{"formula": "CaNiMoO₆ (calcium nickel molybdenum oxide)", "sg": "P-1", "xc": "r²SCAN+U", "formation energy from the elements [eV/atom]": -1.86}
{"formula": "Ca₂Tc₃O₈ (calcium technetium oxide)", "sg": "C2/m", "case": "(111) facet", "xc": "r2SCAN", "E_surf [J m-2]": 1.24}
{"formula": "Co1 Li1 Mg1 Mo3 N6", "sg": "P-6c2", "xc": "r2SCAN", "maximum local magnetic moment [Bohr magnetons]": 2.52, "μ_0M [T]": 0.00, "magnitude of the spin polarization at the Fermi level [%]": 0.00, "energy of the lowest non-ferromagnetic order relative to the ferromagnetic state [meV per magnetic atom]": -97.2}
{"formula": "CoSi (cobalt silicide)", "sg": "C2/m", "xc": "r2SCAN", "theoretical density [g/cc]": 6.27, "energy relative to competing phases [meV/atom]": 134, "E_coh [eV/atom]": 5.04, "total density of states (TDOS) at E_F [per eV per atom]": 0.46, "experiment": "CoSi (P213): density = 6.56 g/cm³ (300 K)"}
{"formula": "B2 O7 Si2", "sg": "C2/m", "xc": "r2SCAN", "theoretical density [g/cc]": 3.71, "energy relative to competing phases [meV/atom]": 304, "E_coh [eV/atom]": 6.28}
{"formula": "Hf₃NbH₈ (hafnium niobium hydride)", "sg": "Pm-3m", "xc": "the RPA on formation and cohesion (on r²SCAN's orbitals)", "E_coh (RPA) [eV/atom]": 4.07, "formation energy in the random phase approximation [eV/atom]": -0.35}
{"formula": "TiWF₆ (titanium tungsten fluoride)", "sg": "P-1", "xc": "r2SCAN", "formation energy from the elements [eV/atom]": -2.93}
{"formula": "BaYGaTe₄ (barium yttrium gallium telluride)", "sg": "Pnma", "xc": "r2SCAN", "theoretical density [g/cc]": 4.74, "E_coh [eV/atom]": 3.92}